crystal	space group	case	method	remark	result
FrMgI3	P63/mmc	-	OFR2	-	mean electron mass 0.47 electron masses
Ca4AsSbO	I4mm	-	GGA-PBEsol	without LO-TO splitting	top optical phonon 377 cm⁻¹
Mg3ZnZr4Bi4	I4mm	-	PET-OMat-S (machine-learned potential)	-	volume 25 Å³ per atom
LiIn2SbTe2	I-4m2	+0.75% biaxial strain in the (110) plane	GGA-PBEsol	without LO-TO splitting	top optical phonon 327 cm⁻¹
Mg2Zn5Se2Te5	R3m	-	GGA-PBEsol	-	volume 28 Å³ per atom
Mg3Zn4O7	R3m	+1% biaxial strain in the (0001) plane	TASK	-	calculated band gap 2.7 eV
WMoGe2Si2	Amm2	-	GGA-PBEsol	-	bulk modulus 205 GPa
FeCoNiPt	Pmmm	-	PBEsol+DMFT	-	largest lasting moment of a d shell in the paramagnet 2.514 μB; largest instantaneous moment of a d shell 2.758 μB
NaBiF4	P4/mmm	-	GGA-PBEsol	-	mean electron mass 0.50 electron masses
ordered Mo0.5W0.5V2	F-43m	-	GGA-PBEsol	-	bulk modulus 240 GPa
BaPdZnIn	R3m	-	GGA-PBEsol	without LO-TO splitting	top optical phonon 185 cm⁻¹
Al3NPAs	Imm2	-	vdW-DF3-opt2	doubtful	hole mass (harmonic mean over directions) 0.313 m_e
Ta2HfMoP4	Pmm2	-	WC	-	density of states within about 0.2 eV of the Fermi level 0.237 states/eV per atom
AgCd2GaTe4	I-42m	-	r²SCAN	without LO-TO splitting	top optical phonon 194 cm⁻¹
Cs2AgAuTe2	P-6m2	-	PET-OMat-S+D3(BJ) (machine-learned potential)	-	bulk modulus 28 GPa
H2As2ZrO6	P-3m1	on the lattice of H2P2ZrO6	rVV10	without LO-TO splitting	top optical phonon 2212 cm⁻¹
rocksaline MgMoN2	-	-	r²SCAN	-	lowest optical phonon at the zone centre (negative if imaginary) 124.6 cm⁻¹; mean lattice thermal conductivity at 300 K 53.45 W/(m K); lattice thermal conductivity across the c axis at 300 K 65.15 W/(m K); lattice thermal conductivity along the c axis at 300 K 30.05 W/(m K); mean lattice thermal conductivity at 300 K with a single isotope of each element 65.06 W/(m K)
Ca4ZnO5	I4	-	r²SCAN	-	mean electron mass 0.43 electron masses
ordered Hf0.25Zr0.75C	Pm-3m	-	r²SCAN	-	density 8.033 g/cm³; mean distance to the nearest neighbour 2.347 Å; lattice constant a 4.694 Å; mean distance from the Zr site to its 6 nearest neighbours 2.347 Å
MnIn	P6/mmm	+2% uniaxial strain along [11-20]	GGA-PBEsol	-	volume 19 Å³ per atom
InAuI2	C2/m	-	HSE	-	calculated smallest direct gap 1.985 eV
BaCaSe2	R-3m	-	HSE	-	volume 31 Å³ per atom
VZn2Ga	C2/m	-	PBEsol+DMFT	-	largest lasting moment of a d shell in the paramagnet 0.345 μB; largest instantaneous moment of a d shell 1.971 μB; mass enhancement of the quasiparticles 1.366
Ag2NaInI4	P2/m	on the lattice of K2NaInI4	r²SCAN+SOC	-	calculated band gap 2.2 eV